DFT results

compound	case	functional	remark	result
initially clean α-Al2O3(0001) after substitution of O by 2 F (10.2 nm⁻²)	recoil ejection of AlF from the surface, outward-normal kick to the whole AlF group incl. shared ligands, 1 Al-O, 3 Al-F and 1 F-Al bonds to the surface, Al 2.74 Å below the highest atom, 1.37 nm² cell, 0 K, one trajectory, 19.17 eV recoil, departing fragment = kicked atoms plus ligands that stayed on them, minus any that broke away	r²SCAN molecular dynamics	-	magnetic moment within the departing fragment's atomic spheres (at 72.32 fs) 0.00 μB; magnetic moment within the departing fragment's atomic spheres (at 113.93 fs) 0.00 μB; magnetic moment within the departing fragment's atomic spheres (at 163.69 fs) 0.00 μB; magnetic moment within the departing fragment's atomic spheres (at 218.76 fs) 0.00 μB; magnetic moment within the departing fragment's atomic spheres (at 293.63 fs) 0.00 μB
α-cristobalite SiO2(101) (4.9 single Si–OH per nm²) modified with HF at 4.9 nm⁻²	recoil ejection of F from the surface, kick along the outward normal to the F atom, which has no covalent bonds to the surface and lies 1.97 Å below the highest atom, 1.63 nm² cell at 0 K, one trajectory after a recoil of 3.608 eV, the departing fragment being the kicked atoms with any ligands that hung on them, less any that have broken away	r²SCAN molecular dynamics	may be off, as the trajectory didn't conserve energy well	magnetic moment within the departing fragment's atomic spheres (at 8.79 fs) 0.00 μB; magnetic moment within the departing fragment's atomic spheres (at 23.79 fs) 0.00 μB; magnetic moment within the departing fragment's atomic spheres (at 39.16 fs) 0.00 μB; magnetic moment within the departing fragment's atomic spheres (at 53.6 fs) 0.00 μB; magnetic moment within the departing fragment's atomic spheres (at 68.94 fs) 0.00 μB; magnetic moment within the departing fragment's atomic spheres (at 84.17 fs) 0.00 μB